First-principles data

With r²SCAN+rVV10, we obtain for Na2SrTeI2 (Ibam) (remark: or more) a hole mass in the heaviest direction of 50 mₑ.